hybrid DFT (HSE06) predicts that Sn2SeTe (space group R-3m) has a volume of 30 Å³ per atom. r2SCAN+rVV10 gives Sr5CaGe2O2 (space group I4/mmm) a calculated band gap of 0.0 eV. rSCAN gives Mo$_2$Ru$_2$CoIrSi$_6$ (space group Fmm2, orthorhombic) (remark: doubtful: it includes the strain energy of another functional's geometry) a formation energy of -0.3 eV per atom. optB88-vdW predicts that InRhTe$_2$ (space group R-3m, rhombohedral) has a density of states within about 0.2 eV of the Fermi level of 0.605 states/eV per atom and a mean Fermi velocity of 4.407 10⁵ m/s. r2SCANh predicts that TiSiC2 (space group P-4m2) has a calculated band gap of 1.5 eV. BEEF-vdW gives NiAgC$_4$N$_4$ (space group Cmcm, orthorhombic) (remark: doubtful: it relaxed to a cell whose proportions differ from the given one's by over 8%) a net magnetic moment of 0.1 μB per atom. DFT-LDA gives Sc$_2$ZrIn (space group P4/mmm, tetragonal) (-2% biaxial strain in the (001) plane) a lowest optical phonon at the zone centre (negative if imaginary) of 104.8 cm⁻¹. hybrid DFT (HSE06) gives CaSiSeO$_6$ (space group P312, trigonal) a bulk modulus of 141 GPa. HSE06+BSE predicts that MgB$_2$SeS$_3$ (space group Cm, monoclinic) (+1.5% biaxial strain in the (100) plane) has a binding energy of the lowest direct exciton of 0.266 eV and a refractive index at 589 nm with excitons of 2.455. DFT (r2SCAN) predicts that Ba$_3$CaTe$_4$ (space group P4/mmm, tetragonal) has a hole mass (harmonic mean over directions) of 0.428 m_e. MACE-MPA-0 (machine-learned potential) predicts that Hg$_6$S$_3$Se$_2$Te (space group P3m1, trigonal) has a bulk modulus of 41 GPa. DFT (PBEsol) predicts that Zn4HgTe5 (space group R3m) has a formation energy of -0.3 eV per atom. hybrid DFT (HSE06) gives HfIr2Zn (space group Fm-3m) a calculated band gap of 0.0 eV. rVV10 predicts that Hf2ZrS3Te3 (space group P3m1) has a bulk modulus of 33 GPa. DFT (PBEsol) predicts that Ta$_4$WNb (space group P4/mmm, tetragonal) has a volume of 17 Å³ per atom. DFT (r2SCAN) predicts that Ti$_3$Hf (space group Amm2, orthorhombic) has a density of states within about 0.2 eV of the Fermi level of 0.887 states/eV per atom, a mean Fermi velocity of 2.957 10⁵ m/s, a Drude plasma energy (mean over directions) of 3.642 eV and a resistivity times mean free path, ρλ (mean over directions) of 13.84 10⁻¹⁶ Ω m². DFT (PBEsol) gives Au$_2$CdI$_4$ (space group P-42m, tetragonal) an elastic Debye temperature of 97.44 K. DFT (PBEsol) gives Hg2SnGeAs2P2 (space group C2) a shear modulus (Hill average) of 29.15 GPa, a Young's modulus (Hill average) of 75.85 GPa, a highest zone-centre vibration of the computed cell of 331.0 cm⁻¹, an energy of mixing from Hg2SnGeP4 and Hg2SnGeAs4 in the I-4 structure of 5.013 meV/atom, a Poisson's ratio (Hill average) of 0.301 and a longitudinal speed of sound in a polycrystal of 3.918 km/s. PET-OMat-S (machine-learned potential) gives AgZnInS$_3$ (space group Cm, monoclinic) a shear modulus (Hill average) of 19.21 GPa, a Young's modulus (Hill average) of 51.72 GPa, a Poisson's ratio (Hill average) of 0.346, a longitudinal speed of sound in a polycrystal of 4.245 km/s, a transverse speed of sound in a polycrystal of 2.058 km/s and an elastic Debye temperature of 240.5 K. mBEEF gives LaAg$_2$Au$_2$ (space group Immm, orthorhombic) a calculated band gap of 0.0 eV. r2SCAN+D3(BJ)-ATM gives N$_4$S$_5$ (space group P2$_1$, monoclinic) a volume of 20 Å³ per atom. r2SCAN+D3(BJ)-ATM gives Sr$_3$VPO$_8$ (space group R3m, rhombohedral) (at 2.5 GPa) a calculated smallest direct gap of 4.376 eV. DFT-LDA gives AgAl$_4$Si (space group R-3m, rhombohedral) (remark: doubtful: it includes the strain energy of another functional's geometry) a formation energy of 0.0 eV per atom. hybrid DFT (HSE06) gives MgCdZnTe3 (space group Cm) a calculated smallest direct gap of 2.209 eV and a hole mass (harmonic mean over directions) of 0.296 m_e. DFT (r2SCAN) gives dihafnium nitride (space group R-3m, rhombohedral) a density of 13.25 g/cm³, a mean distance to the nearest neighbour of 2.237 Å, a lattice constant a of 3.219 Å, a lattice constant c of 15.54 Å and a shortest distance from Hf to another atom of 2.237 Å. PET-OMAD-S (machine-learned potential) predicts that Ga$_4$Al$_3$As$_3$Sb$_4$ (space group R3m, rhombohedral) (remark: without LO-TO splitting) has a highest zone-center phonon frequency of 353 cm⁻¹. DFT (PBEsol) predicts that Ti$_6$Nb$_2$VZn$_3$ (space group Cmmm, orthorhombic) (+2.4% biaxial strain in the (001) plane) has a lowest optical phonon at the zone centre (negative if imaginary) of 57.89 cm⁻¹. DFT (r2SCAN) predicts that Zn$_4$InGaO$_7$ (space group P6$_3$/mmc, hexagonal) (-3.6% biaxial strain in the (11-20) plane) has a volume of 11 Å³ per atom. MACE-MPA-0 (machine-learned potential) predicts that Mg$_5$S$_4$Te (space group I-4m2, tetragonal) (-2% biaxial strain in the (001) plane) has a volume of 25 Å³ per atom. r2SCANh predicts that TlCdRhF6 (space group P312) has a calculated band gap of 3.5 eV. hybrid DFT (HSE06) gives BaSc$_2$Te$_4$ (space group Cccm, orthorhombic) (on the lattice of BaIn2Te4) a calculated band gap of 2.4 eV. DFT (r2SCAN) gives BaPtAu4 (space group Cmmm) (at 2 GPa) a lattice constant a of 5.751 Å, a lattice constant b of 9.808 Å, a lattice constant c of 4.493 Å, a density of 14.68 g/cm³, a mean distance to the nearest neighbour of 2.851 Å and a shortest distance from Au to its first shell of neighbours of 2.736 Å.